- Ta2Nb5Pd2 (P-1): DFT-r2SCAN elastic tensor component C24 -3.2 GPa, elastic tensor component C25 1.2 GPa, elastic tensor component C26 3.3 GPa, elastic tensor component C34 -4.1 GPa, elastic tensor component C35 -5.4 GPa, elastic tensor component C36 -0.9 GPa
- Ir2 Si2 Tb1 (I4/mmm, No. 139): DFT-r2SCAN avg. Bader vol. (Tb) 15.7 Å^3, avg. Bader vol. (Ir) 21.3 Å^3, avg. Bader vol. (Si) 11.9 Å^3